DFT results

When a (100) slab of Pb4SnS5 (I4/m, no. 87) (18.6 Å thin film) is calculated with r2SCAN (remark: doubtful: the cells may differ in a second way, such as a distortion that only some of them made, so their differences needn't come from the stated change), the E_surf is 0.2 J/m2.

When a (10-10) slab of LiYbCu2P2 (P-3m1, no. 164) (6.8 Å thin film) is calculated with PBEsol, the E_surf is 1.7 J/m2.

When a (010) slab of Sc2HfPd3Ge3 (Amm2, no. 38) (17.4 Å thin film) is calculated with rev-vdW-DF2 (remark: doubtful: it includes the strain energy of another functional's geometry), the E_surf is 1.8 J/m2.

We ran PET-OMat-S (machine-learned potential) on a (101) slab of CaSc4Zn5 (P4/mmm, no. 123) (13.2 Å thin film) and found that its E_surf is 1.2 J/m2.

We ran r2SCAN+SOC on the (001) surface of Ti2Nb (I4/mmm) (4.4 Å film) and found that its E_surf is 1.7 J/m2.

When the (001) surface of YRe4Si2 (P42/mnm) (8.2 Å film) is calculated with HSE06 (remark: doubtful: it includes the strain energy of another functional's geometry), the E_surf is 3.1 J/m2.

We ran PET-OMAD-S (machine-learned potential) on a (001) slab of Sc3Ga2N5 (Immm, no. 71) (7.7 Å thin film) and found that its E_surf is 2.6 J/m2.

We ran SevenNet-l3i5 (machine-learned potential) on a (010) slab of Y2S2Se (Immm, no. 71) (10.7 Å thin film) and found that its E_surf is 0.4 J/m2.

We ran HSE06 on a (010) slab of HgZnS2 (Cm, no. 8) (9.8 Å thin film) and found that its E_surf is 0.3 J/m2.

When a (110) slab of Pt4PdNi5 (P4/mmm, no. 123) (7.6 Å thin film) is calculated with EAM (force field), the E_surf is 2.3 J/m2.

When a (100) slab of CaIn2Ga2 (I4/mmm, no. 139) (9.1 Å thin film) is calculated with PBEsol, the E_surf is 0.6 J/m2.

We ran rev-vdW-DF2 on a (100) slab of Ca3RhCu (Pmmn, no. 59) (12.6 Å thin film) (remark: doubtful: it includes the strain energy of another functional's geometry) and found that its E_surf is 0.9 J/m2.

When the (311) surface of Te (Pm-3m) (10.5 Å film) is calculated with r2SCAN+D3(BJ)+SOC (remark: doubtful: the cells may differ in a second way, such as a distortion that only some of them made, so their differences needn't come from the stated change), the E_surf is 0.3 J/m2.

We ran r2SCAN+D4+SOC on the (010) surface of AgCuO2 (P21/c) (4.9 Å film) (remark: doubtful: it includes the strain energy of another functional's geometry) and found that its E_surf is 1.4 J/m2.

When a (110) slab of Al2GeTe (I-42d, no. 122) (14.8 Å thin film) is calculated with HSE06, the E_surf is 0.7 J/m2.

We ran PBEsol on a (100) slab of RaBe2P2 (I4/mmm, no. 139) (11.3 Å thin film) and found that its E_surf is 0.8 J/m2.

We ran revTPSS on a (010) slab of Pb6Se5Te (C2/m, no. 12) (19.6 Å thin film) (remark: doubtful: it includes the strain energy of another functional's geometry) and found that its E_surf is 0.4 J/m2.

When a (101) slab of CaLa2O2 (I4/mmm, no. 139) (12.0 Å thin film) is calculated with r2SCAN, the E_surf is 0.6 J/m2.

We ran HISS on the (010) surface of CsKC2 (Pnma) (11.7 Å film) (remark: doubtful: it includes the strain energy of another functional's geometry) and found that its E_surf is 0.3 J/m2.

When the (001) surface of Ni3Ge4 (C2/m) (9.3 Å film) is calculated with PBEsol, the E_surf is 1.4 J/m2.

When the (110) surface of AgCu4 (P4/nmm) (7.6 Å film) is calculated with HSE06 (remark: doubtful: it includes the strain energy of another functional's geometry), the E_surf is 1.2 J/m2.

When the (100) surface of Sr2IrO3 (Immm) (5.5 Å film) is calculated with r2SCAN, the E_surf is 1.4 J/m2.

When a (10-11) slab of Y3Pd3Ag2 (P63/mcm, no. 193) (8.8 Å thin film) is calculated with r2SCAN, the E_surf is 1.3 J/m2.

When the (10-11) surface of BaMg2Ag2Ga2 (R-3m) (11.6 Å film) is calculated with PBEsol, the E_surf is 1.0 J/m2.